DFT results

formula & symmetry & case & theory & remark & result \\
\hline
LaIrSi3 (lanthanum iridium silicide) & I4mm & - & DFT (r2SCAN) & doubtful: it includes the strain energy of another functional's geometry & E_form -0.90 eV atom⁻¹ \\
InGaAsSb & Pmm2 & (001) in-plane biaxial strain of +3% & DFT-PBEsol & - & atomic volume 29.2 A^3/atom \\